[HSE] CSn13 [I-4m2, tetragonal]: cell volume per atom = 32.0 A^3/atom